Simulation summary

Compound  System  Functional  Remark  Hf 4f7/2 BE (vs. E_vac of the adsorbate-free surface, one-point calibration to experiment) [eV]
fluorinated (-111) surface of monoclinic HfO2 with 18.3 F atoms per nm²  surface Hf atom (bonded to 4 F and 4 O; 2.2 Å below the adsorbate-free surface's top heavy atom) beside intact adsorbed H2O, surface coverage 0.76 nm⁻²  r²SCAN ΔSCF on r²SCAN+rVV10 geometries  its lab check passed, but had no case like this; the surface is metastable, as it has a lower form; its calibration, in a metal, may not carry over; a bond of the surface opens; less sure for a transition metal in a compound  24.94